Calculated properties

| Compound | Space group | Theory | Result |
|---|---|---|---|
| CrCeF5 | C2/c | r2SCAN+U | minimum Cr–F interatomic distance 1.96 angstrom; minimum Ce–F interatomic distance 2.29 angstrom |
| PaCuTlTe3 | Cmcm | r2SCAN+rVV10 | minimum Cu–Te interatomic distance 2.63 angstrom; minimum Pa–Te interatomic distance 3.05 angstrom; minimum Tl–Te interatomic distance 3.46 angstrom |